Calculated properties

We ran DFT (r2SCAN) on a vacancy of O next to interstitial H in monoclinic HfO2 [P21/c] (charge -2, at a 4-fold site of O, C1 symmetry) and found that its shortest H–Hf bond length at the defect is 1.953 angstrom and its total spin magnetic moment is 1 Bohr magnetons.